DFT results

formula	space group	system	theory	remark	result
Mo(N(CH3)2)2N adsorbed on Mo/N-terminated β-Mo2N(001)	-	-	rev-vdW-DF2	-	net Bader charge of the adsorbate -0.79 e; work function change upon adsorption at one adsorbate per 1.08 nm² -0.66 eV; wavenumber of the stiffest harmonic adsorbate mode 3025 cm-1
bare Mo(110)	-	tetrakis(dimethylamido)molybdenum adsorbed on a full inhibitor layer of acetylacetone (enol) (bound by Hacac → C5H7O2* + ½ H2; 3.3 per nm²), 1.54 nm² cell, gas at 10 Pa	transition-state theory on optB88-vdW//r2SCAN+rVV10	not checked against measurements; with estimated vibrations	log10 of the equilibrium fractional coverage of the molecular (non-dissociated) precursor state at 250 °C, ignoring its reactions -7.0
interstitial O at the asymmetric 104° grain boundary (2 -3 5)/(-1 0 -1) in MnP-type NiSi	-	site ranked 80 of 156 from the most stable by a learned potential, 0.79 solute atoms per nm²	PBEsol	not checked against measurements; may depend on the cell's size	segregation energy with the solute's ground-state site in bulk NiSi taken as zero (negative when bound) -0.39 eV
a-InGaZnO<sub>4</sub>	-	Ga atom (bonded to 4 O; 2.86 Å from the defect) at an O vacancy holding two H (charge +2; as one H on metal and a hydroxyl; the missing O was bonded to 3 In; nearest metals In at 2.0 Å, In at 2.1 Å, In at 2.3 Å, Zn at 3.1 Å and In at 3.2 Å)	HSE06 on r2SCAN geometries	such values missed their lab check; a learned potential made the glass	C_Q(⁷¹Ga) -19.4 MHz
β-phase Si<sub>3</sub>N<sub>4</sub> (0001) surface with areal densities of 6.0 NH<sub>2</sub>/nm² and 6.0 NH/nm²	-	band of the N-H stretch of hydrogen-bonded NH2 bonded to two Si (the lower in wavenumber of 2 such; one mode per cell) at the reacting site before the step N-MoCl4* + NH3 → N-MoCl3(NH2)* + HCl (earlier: MoCl5 binds at N-H and loses Cl as HCl; one surface proton had also moved), cell area 1.5 nm²	r2SCAN+rVV10	not checked against measurements	absolute IR intensity A per cell (E-field perpendicular to the surface) 15 km/mol
O⁺ fragment ion production via e⁻ + OsO<sub>3</sub>F → OsO<sub>2</sub>F + O⁺ + 2e⁻ in the gas phase	-	-	r2SCAN-D4//ωB97X-D3(BJ)	not checked against measurements	0 K thermochemical threshold energy 18.01 eV
unsupported (-101) nanosheet comprising 8 cationic layers of m-Hf<sub>0.5</sub>Zr<sub>0.5</sub>O<sub>2</sub> (P21/c)	-	hafnium and zirconium occupying alternate planes, 2 H<sub>2</sub>O added to each face of the 35 Å² cell	one-shot HSE06 on r2SCAN+rVV10 orbitals and geometries	not checked against measurements; sensitive to the arrangement of H	IP − IP_bare (each from the bulk valence band edge and averaged over both faces) -0.11 eV
threefold-coordinated Ga with a dangling bond, bonded to two As and one O, near the interface of Al<sub>2</sub>O<sub>3</sub> on the Ga-terminated GaAs(001) surface	-	0.8 Å into the GaAs from interface 1, the upper cation-terminated (001) face of GaAs against Al2O3, total charge 0, reaction: Ga• + H2O → Ga-OH + H	HSE06	one path at one site in one model; the released atom ends up bonded, not free; an end point may not be fully relaxed; not checked against measurements	relative energy of the initial state (zero: separated neutral dangling bond and H<sub>2</sub>O gas molecule) -0.19 eV
SiC	P6<sub>3</sub>mc	Si-site As impurity at the basal 90° Shockley partial dislocation with C core, 4H polytype, Burgers vector 1/3⟨1-100⟩, line along ⟨11-20⟩, glide plane (0001), core structure: glide set, with the double-period reconstruction, one defect per 12.3 Å of line	r²SCAN	not checked against measurements	(+1/-1) transition level above the bulk valence band maximum for the defect at the dislocation core 1.95 eV
solid Sc(iPr-guan)3	-	P-1 phase, molecular solid, 2 formula units in each primitive cell	r2SCAN+rVV10//rev-vdW-DF2	the same calculation in rev-vdW-DF2 missed its lab check on differences between like compounds	energy of sublimation in the static-lattice approximation 158.8 kJ mol⁻¹; subl. enthalpy (298 K) 155.5 kJ mol⁻¹
tetragonal P42/nmc phase of HfO<sub>2</sub> with 1.56% of the O sublattice left vacant without charge compensation	-	Hf<sub>32</sub>O<sub>63</sub> cell, energetically most favorable orientation of this phase when held to the polar phase's (111) plane at 0% equibiaxial strain	HSE06 on r2SCAN+rVV10 geometries	not checked against measurements	top of the occupied states relative to that of the polar orthorhombic Pca2_1 film, anion-aligned 0.17 eV; CBM relative to the polar Pca21 film's CBM, anion-aligned 0.04 eV
non-crystalline In–Ga–Zn oxide with [In]:[Ga]:[Zn] = 1:4:1	-	O atom (bonded to 1 In and 2 Ga at 1.83 to 2.14 Å) (the 3rd highest in coupling of 3 such), quenched structure 2, no defects	r2SCAN with semicore states	such values missed their lab check; a learned potential made the glass	oxygen-17 quadrupolar coupling C_Q 5.06 MHz
bilayer PtSe<sub>2</sub> stacked AbC AcB with one layer rotated in plane by 180°	-	bottom-up stacking notation, uppercase anions, clamped-ion calculation with symmetric dual-gate doping and 300 K carriers, vacuum potentials extrapolated to the plane halfway between the outermost atoms and taken as top minus bottom	LDA	the same calculation in r2SCAN+rVV10 missed its lab check	electrostatic potential step Δφ at a 2D hole density of 3×10¹³ cm⁻² 107.5 mV; electrostatic potential step Δφ at a 2D hole density of 1×10¹³ cm⁻² 109.0 mV; electrostatic potential step Δφ at a 2D hole density of 0.3×10¹³ cm⁻² 109.4 mV; potential step ΔV at zero doping 109.6 mV; electrostatic potential step at n<sub>e</sub> = 0.3×10¹³ cm⁻² 108.5 mV; electrostatic potential step at n<sub>e</sub> = 1×10¹³ cm⁻² 105.9 mV
Ge-doped polar orthorhombic Hf<sub>0.5</sub>Zr<sub>0.5</sub>O<sub>2</sub> (Pca2₁) with Ge on 6.25% of cation sites	-	(111) thin film under +1% epitaxial strain, equal biaxial, one Hf<sub>15</sub>Zr<sub>15</sub>Ge<sub>2</sub>O<sub>64</sub> SQS supercell, single-domain, Cartesian 1 along the longest lattice vector of the polar cell, 3 along +P with fluorite as the zero of polarization	r2SCAN+rVV10	-	clamped-ion contribution to the piezoelectric constant e33 0.56 C/m2; ion-relaxation contribution to e33 -2.45 C/m2; frozen-ion elastic constant C33 439 GPa
perovskite LaLuO3	-	(001) film at -3% biaxial strain, space group P21/m	r2SCAN+rVV10	not checked against measurements	energy cost of straining the stress-free cell 118.8 meV per formula unit; mean biaxial stress (negative if compressive) -8.9 GPa
2H-MoTe<sub>2</sub>	P6<sub>3</sub>/mmc	As substitutional on Mo (AsMo)	DD-RSH-CAM	-	shortest As–Te bond length, q = +1 2.69 angstrom; distance of the As atom from the lattice site, charge +1 1.01 angstrom; shortest As–Te bond length, q = 0 2.68 angstrom; distance of the As atom from the lattice site, charge 0 0.98 angstrom; shortest As–Te bond length, q = -1 2.68 angstrom; distance of the As atom from the lattice site, charge -1 0.95 angstrom
fcc Cu(110) under a thin melt-quenched Si3N4 layer	-	layer of 51 atoms per nm², mean of 2 samples, 108 Å² surface cell	r²SCAN	not checked against measurements; a learned potential made the layer	share of surface-reflected electrons that conserve k∥ 0.30; electron interband reflection coefficient 0.00
amorphous In-Ga-Zn oxide (In:Ga:Zn = 2:1:1)	-	O atom (neighbours In at 2.17 Å (which has 6 O), In at 2.18 Å (5 O), In at 2.19 Å (5 O), In at 2.24 Å (6 O)), defect-free, quenched sample 3, 1 eV broadening, energy scale calibrated to ZnO's measured peak	LAK with a full core hole on r2SCAN geometries	not checked against measurements; a learned potential made the glass	O K-edge absorption intensity at the top of peak 1 of 5 (as a cross section) 0.83 Mb; maximum cross-section σ<sub>max</sub> of O K-edge absorption peak 2 of 5 0.75 Mb; maximum cross-section of the 3rd of 5 peaks in the O K-edge absorption spectrum 0.81 Mb; O K-edge XAS intensity at the top of peak 4 of 5 (as a cross section) 0.34 Mb; O K-edge XAS intensity at the top of peak 5 of 5 (as a cross section) 0.33 Mb
α-cristobalite SiO<sub>2</sub>(101) with 4.9 Q3 silanols per nm²	-	etch step (*O)2(*S)SiF + HF(g) + H2O(g) → (*O)(*S)SiF2 + *OH + H2O(g) (HF breaking the Si-O back bond, with H2O as the proton's relay; S in place of one of the site's O neighbours), 1.63 nm² surface cell	transition-state theory on ωB97M-V//r2SCAN+rVV10	r2SCAN+rVV10 missed its lab check on barriers; the products lie above the transition state	log10 of the first-order rate constant in s⁻¹ for reaction of the adsorbed reactant at 25 °C -8.4; log10 of the first-order rate constant in s⁻¹ for reaction of the adsorbed reactant at 250 °C 0.1; log10 of the first-order rate constant in s⁻¹ for reaction of the adsorbed reactant at 600 °C 4.6
HfO<sub>2</sub>:(Lu,Ta) in the polar Pca2₁ phase, on 3.12% and 3.12% of cation sites respectively	-	stress-free, one SQS (Hf<sub>30</sub>LuTaO<sub>64</sub>), homogeneous switching, polar layers become spacers and spacers become polar	r2SCAN+rVV10	not checked against measurements; another path to the same state is lower	ferroelectric switching energy barrier 87.3 meV per formula unit
Pca2₁ Hf<sub>0.5</sub>Zr<sub>0.5</sub>O<sub>2</sub> with 6.25% Y on cation sites, compensated by vacancies on 1.56% of O sites	-	(111) film, +2% biaxial strain, Hf<sub>15</sub>Zr<sub>15</sub>Y<sub>2</sub>O<sub>63</sub> SQS cell, homogeneous polarization switching via Pbcm with O crossing the cation planes	r2SCAN+rVV10	-	mean anion displacement relative to the cations 0.760 angstrom; effective charge per anion over the polarisation reversal path -2.02 e
Si(100)-(2×1) with two H per dimer, one on each dimer atom	-	reaction Si-H* + EtOH → Si-OEt* + H2 (EtOH = ethanol), at a gas pressure of 10 Pa, in a 1.18 nm² simulation cell	transition-state theory on ωB97M-V//r2SCAN+rVV10	r2SCAN+rVV10 missed its lab check on sticking probabilities; with estimated vibrations	log₁₀ of the net reaction rate per surface site (s⁻¹) at 150 °C, side reactions ignored -13.5; log₁₀ of the net reaction rate per surface site (s⁻¹) at 250 °C, side reactions ignored -10.8; log₁₀ of the net reaction rate per surface site (s⁻¹) at 350 °C, side reactions ignored -9.0; log₁₀ of the net reaction rate per surface site (s⁻¹) at 450 °C, side reactions ignored -7.6
Cu (111), bare	-	reaction phenol → C6H5O* + H* (by C-H scission), at a gas pressure of 10 Pa, in a 0.88 nm² simulation cell	transition-state theory on rev-vdW-DF2//r2SCAN+rVV10	this method missed its lab check on sticking probabilities; with estimated vibrations	log10(k/s⁻¹) from the adsorbed state at 250 °C -0.4
bulk solid CuCl<sub>2</sub>	C2/m	etch reaction CuCl2(s) + 2 CH3OH(g) → Cu(OCH3)2(g) + 2 HCl(g)	HSE06-D3(BJ)//r2SCAN+rVV10	only r2SCAN+rVV10 has a lab check's verdict	energy change of the overall reaction per etched atom 3.70 eV
t-HfO<sub>2</sub> (001) slab in vacuum (P42/nmc, 6 cation layers)	-	orientation given for a 3.6 × 3.6 × 5.2 Å bulk cell, excess oxygen bound as peroxide, 1 O per 25 Å² cell on each surface	HSE06 on r2SCAN+rVV10 geometries	not checked against measurements	E(parent bulk) − E(monoclinic P21/c bulk) 154.7 meV per cation
amorphous Al2O3 on amorphous In3GaZn2O8	-	O atom (bonded to 2 Al at 1.71 to 1.73 Å and 1 In at 2.24 Å; 0.6 Å into the amorphous In3GaZn2O8 from the interface) in a stack	HSE06 ΔSCF	atoms' shifts narrowly missed their lab check; one small model of the interface	O 1s XPS peak shift towards higher binding energy from the average position inside the amorphous In<sub>3</sub>GaZn<sub>2</sub>O<sub>8</sub> 0.22 eV
gas-phase DEA reaction SbBr<sub>2</sub>(NH<sub>2</sub>) + e⁻ → SbBr(NH<sub>2</sub>)⁻ + Br	-	-	ωB97M-V//ωB97X-D3(BJ)	not checked against measurements	0 K thermochemical threshold energy 1.22 eV
CHOH* dissociation to HCO* + H* on the RhAl(110) surface exposing both Al and Rh	-	-	harmonic transition-state theory on rev-vdW-DF2	this method missed its lab check on barriers	log₁₀ of the forward rate constant k<sub>f</sub> (s⁻¹) at 200 °C 10.8; log₁₀ of the forward rate constant k<sub>f</sub> (s⁻¹) at 300 °C 11.2; log₁₀ of the forward rate constant k<sub>f</sub> (s⁻¹) at 400 °C 11.5; log10 of the reverse reaction rate per site in s⁻¹ at unit coverages and 300 °C 3.8
gas-phase reaction SiH3OCH(CH2N(CH3)2)(CH3) → CH3N(CH3)CH2C(CH3)O + SiH4	-	-	ωB97M(2)//PBE0-D3(BJ)	the same calculation in ωB97M-V missed its lab check on main-group barriers	activation enthalpy at 298 K (one step) 255.1 kJ mol⁻¹
W (110), bare	-	MoCl5 adsorbed on a full inhibitor layer of butyltrihydroxysilane (bound by Si(nBu)(OH)3 → SiC4H11O3* + ½ H2; 5.4 per nm²), less one molecule per cell,, at a gas pressure of 10 Pa, in a 1.48 nm² simulation cell	transition-state theory on r2SCAN+rVV10	not checked against measurements; each molecule is taken to wait as the bound ion; the adsorbed precursor is ionized, so this holds only at about one per cell; the reference layer relaxed to a lower form; with estimated vibrations	log10 of the equilibrium fractional coverage of the molecular (non-dissociated) precursor state at 400 °C, ignoring its reactions 0.0
Pca2₁ HfO<sub>2</sub> with 3.12% Ba on cation sites, compensated by vacancies on 1.56% of O sites	-	(001) film, -2% biaxial strain, Hf<sub>31</sub>BaO<sub>63</sub> SQS cell, homogeneous polarization switching via Pbcm with O crossing the cation planes	r2SCAN+rVV10	not checked against measurements	ferroelectric switching energy barrier 137.8 meV per formula unit; ΔE(reversed − initial), same dopant site occupancy -0.1 meV per formula unit; P<sub>s</sub> along c (ΔP/2) 63.2 μC/cm2
the reaction Ti(HN(CH3)2)(N(CH3)2)N* → Ti(N(CH3)2)N* + HN(CH3)2* on N/Ti-terminated TiN(100)	-	-	RPBE//rev-vdW-DF2	this method puts whole depositions too far uphill	reaction energy with each species adsorbed separately 0.68 eV